Simulation summary

dissociative attachment of a free electron to an isolated FeS molecule producing Fe and S⁻; ωB97M-V//ωB97X-D3(BJ) (remark: not checked against measurements); thermochemical threshold at 0 K 0.89 eV
the reaction CH2C* → CHC* + H* on Si-terminated PtSi(011) (axes b < a < c); harmonic transition-state theory on rev-vdW-DF2 (remark: this method missed its lab check on barriers); lg(k_rev/s⁻¹) at 300 °C, site-normalised, unit coverages 4.1
gaseous bis(trimethylsilyl)selenium (Se(SiMe3)2), Se atom (bonded to 2 Si), one molecule in free space; HSE06 ΔSCF on r2SCAN+rVV10 geometries (remark: its lab check passed, but lacked some of these elements; its calibration, in a metal, may not carry over); Se 3d5/2 BE (vs. E_vac, one-point calibration to experiment) 59.90 eV
cubic InP [F-43m], Fe dopant on an In site; r2SCAN+rVV10 with HSE06 band edges (remark: this method missed its lab check on levels); ZPL energy for hole capture by the -1 charge state 0.92 eV; relaxation energy for hole capture in charge state -1 0.11 eV; PL FWHM (300 K, hole capture, initial charge -1) 0.18 eV
pair of neutral Ne and Cs atoms in vacuum, lowest state found, V(r)/(Z_1Z_2e²/4πε_0r); scalar-relativistic r2SCAN (remark: not checked against measurements); screening function at an interatomic distance of 0.2 Å 0.246; screening function at an interatomic distance of 0.25 Å 0.189; screening function at an interatomic distance of 0.3 Å 0.151; screening function at an interatomic distance of 0.4 Å 0.0998; screening function at an interatomic distance of 0.45 Å 0.0812; screening function at an interatomic distance of 0.5 Å 0.0668
wurtzite GaN with Sc on 33.3% of the cation sites, (0001) film at +1% biaxial strain, one quasi-random Ga32Sc16N48 cell, lowest unconstrained path found for polarization reversal in 48 formula units; HSE06 on r2SCAN+rVV10 geometries; calculated energy gap (at the transition state) 3.3 eV
ZrO2:Gd (Pca2₁, 6.25% cation-site substitution, 1.56% of O sites vacant for charge balance), biaxially strained (-2%) (001) film, single Zr30Gd2O63 SQS, coherent polarization reversal through the tetragonal structure; DFT-LDA (remark: the same calculation in r2SCAN+rVV10 missed its lab check; real films switch at far lower fields); intrinsic switching field from the maximum slope of the energy path, forward 11.0 MV/cm; intrinsic coercive field for backward switching, from the steepest slope of the energy path 9.7 MV/cm
a free-standing (001) film of 2 cation layers cut from polar orthorhombic (Pca21) ZrO2, polar axis c, with 2 H2O taken up on each face and 1 × (H⁺ taken off on the positive face and H⁺ added on the negative face) per 27 Å² cell; HSE06 on r2SCAN+rVV10 geometries (remark: not checked against measurements; sensitive to the arrangement of H; the k-mesh can miss a band edge); ionization energy at the positive polar face 6.89 eV; ionization potential of the negatively polarized surface 6.50 eV; P+ surface electron affinity 1.29 eV; E_vac − E_CBM at the negative polar face 0.90 eV; calculated energy gap (counting any surface states) 5.6 eV